First-principles data

When InGaAsSb in P4mm (under biaxial strain of +1.5% in the (001) plane) is calculated with HSE06, the density of states within about 0.2 eV of the Fermi level is 0.322 states/eV per atom, the mean Fermi velocity is 8.958 10⁵ m/s, the energy relative to the unstrained cell is 3.545 meV/atom and the mean in-plane stress, positive in tension is 1.274 GPa.